First-principles data

r2SCAN+rVV10 predicts that O<sub>3</sub> on non-crystalline SiO<sub>2</sub> with 4.1 F per nm² (undissociated, 0.69 molecules/nm²) (remark: not checked against measurements; one small patch, and a learned potential made the glass; the surface is metastable, as it has a lower form) has an adsorption energy (negative if bound) of -0.38 eV. rev-vdW-DF2//r2SCAN+rVV10 predicts that AlMeCl2 adsorbed on hydroxylated monoclinic HfO2(-111), with 2.3 terminal OH and 2.3 bridging OH per nm² (undissociated, 0.76 molecules/nm²) (remark: not checked against measurements; counts from the monomer, though the vapour can be largely dimers; a bond of the surface opens) has an adsorption energy (negative if bound) of -2.74 eV. RPBE-D3//r2SCAN+rVV10 gives AlMe3 adsorbed on 4H-SiC(0001), with one H on each top Si atom (coverage 1.02 per nm², intact) (remark: not checked against measurements; counts from the monomer, though the vapour can be largely dimers) an adsorption energy (negative if bound) of -0.39 eV. vdW-DF2 gives TMSCl adsorbed on the clean Rh(111) surface (undissociated, 1.01 molecules/nm²) (remark: the same calculation in r2SCAN+rVV10 missed its lab check; at best metastable, as a reacted form is lower in r2SCAN+rVV10) an adsorption energy (negative if bound) of -0.51 eV. HSE06-D3//r2SCAN+rVV10 predicts that W(NtBu)2(NMe2)2 adsorbed on fluorinated α-Al2O3(0001), with 15.3 bridging F per nm² (undissociated, 0.73 molecules/nm²) (remark: not checked against measurements) has an adsorption energy (negative if bound) of -0.91 eV. optB88-vdW//rev-vdW-DF2 predicts that SiBr<sub>3</sub>Cl on tetragonal MoSi<sub>2</sub>(112) with Si termination (remark: the same calculation in rev-vdW-DF2 missed its lab check) has an adsorption energy (negative if bound) of -0.64 eV and a formation energy (against HCl(g), SiH4(g), HBr(g) and H2(g)) of -3.76 eV. r2SCAN+rVV10 gives SiMe4 adsorbed on bare Ru(0001) (undissociated, 0.99 molecules/nm²) (remark: this method missed its lab check) an adsorption energy (negative if bound) of -0.62 eV. vdW-DF2 predicts that NH<sub>2</sub> on an otherwise clean Cu(100) surface (undissociated, 0.99 molecules/nm²) (remark: the same calculation in r2SCAN+rVV10 missed its lab check) has an adsorption energy (negative if bound) of -2.41 eV.